Computed values

## ZrTiSi4 in F222
r²SCAN results
density of states within about 0.4 eV of the Fermi level: 0.342 states/eV per atom

## C11b tungsten disilicide, aluminum substituting for silicon, 1 in 18
GGA-PBEsol results
remark: doubtful
density of states within about 0.4 eV of the Fermi level: 0.161 states/eV per atom

## Ni2Ge (dinickel germanide) in P6_3/mmc, cadmium substituting for germanium, 25% Cd
LDA results
density of states within about 0.4 eV of the Fermi level: 0.647 states/eV per atom

## Ge2Si5C in Pm, neutral silicon-site vacancy (site 3 of 5), 32-atom cell
GGA-PBE results
density of states within about 0.4 eV of the Fermi level: 0.236 states/eV per atom

## In2Ga4P3Sb3 in Pmm2, zinc substituting for gallium (next to 4 Sb), 1 in 8
revPBE results
density of states within about 0.4 eV of the Fermi level: 0.108 states/eV per atom

## zirconium titanium niobium nitride Zr3Ti4NbN8 in Pm, sulfur substituting for nitrogen (site 3 of 8), 6.25% S
GGA-PBEsol results
density of states within about 0.4 eV of the Fermi level: 0.390 states/eV per atom

## Zr2Si (dizirconium silicide) in I4/mcm, germanium substituting for silicon, 1 in 8
GGA-PBE results
density of states within about 0.4 eV of the Fermi level: 0.564 states/eV per atom

## Co3PtSi4 in R3
r²SCAN results
remark: doubtful: the average over energy may be far from the value at the Fermi level itself, and can even change the other way
density of states within about 0.4 eV of the Fermi level: 0.341 states/eV per atom

## In-Sn compound In3Sn in Fm-3m
PBE+D3 results
remark: doubtful
density of states within about 0.4 eV of the Fermi level: 0.444 states/eV per atom

## Zr-Ag compound Zr3Ag in P4/mmm, palladium substituting for silver, under -1% of biaxial strain in the (001) plane, 1 in 8
r²SCAN results
density of states within about 0.4 eV of the Fermi level: 1.187 states/eV per atom

## tantalum tungsten nitride TaW2N3 in P-6m2
GGA-PBE results
density of states within about 0.4 eV of the Fermi level: 0.456 states/eV per atom

## Na-Li-Hg compound NaLiHg in P-6m2, neutral mercury-site vacancy, 36-atom cell
GGA-PBE results
density of states within about 0.4 eV of the Fermi level: 0.464 states/eV per atom

## Pt2TiAl6 in C2/m, Zn substituting for Al (4-fold site), 1 in 24
GGA-PBE results
density of states within about 0.4 eV of the Fermi level: 0.598 states/eV per atom

## fluorite-type Al2Cu in Fm-3m, neutral Al-on-Cu antisite, 24-atom cell
GGA-PBEsol results
density of states within about 0.4 eV of the Fermi level: 0.268 states/eV per atom

## AlB2-type yttrium diboride, under -1% of biaxial strain in the (0001) plane
GGA-PBE results
density of states within about 0.4 eV of the Fermi level: 0.343 states/eV per atom

## MoGeSi in Cmcm
GGA-PBEsol results
density of states within about 0.4 eV of the Fermi level: 0.192 states/eV per atom

## titanium niobium molybdenum carbide TiNb3Mo2C3 in P3m1
LAK results
density of states within about 0.4 eV of the Fermi level: 0.475 states/eV per atom

## barium copper arsenide BaCu2As2 in I4/mmm, silver substituting for copper, 1 in 10
LDA results
density of states within about 0.4 eV of the Fermi level: 0.417 states/eV per atom

## Ni2BiAsP2 in P21
r²SCAN results
density of states within about 0.4 eV of the Fermi level: 0.311 states/eV per atom

## NbWAl6 in Cmmm, neutral Al vacancy (site 2 of 3), 32-atom cell
r²SCAN results
density of states within about 0.4 eV of the Fermi level: 0.138 states/eV per atom

## Ca2N (dicalcium nitride) in R-3m
optB88-vdW results
density of states within about 0.4 eV of the Fermi level: 0.310 states/eV per atom

## lithium silicide Li2Si in R-3m, neutral silicon-site vacancy, 24-atom cell
GGA-PBEsol results
density of states within about 0.4 eV of the Fermi level: 0.263 states/eV per atom

## ordered Zr0.5Ti0.5N in R-3m, neutral interstitial boron atom, 32-atom cell
GGA-PBEsol results
density of states within about 0.4 eV of the Fermi level: 0.323 states/eV per atom

## MoCoNi3Si7 in R3m, neutral Mo-on-Si antisite (site 7 of 7), 36-atom cell
GGA-PBEsol results
density of states within about 0.4 eV of the Fermi level: 0.460 states/eV per atom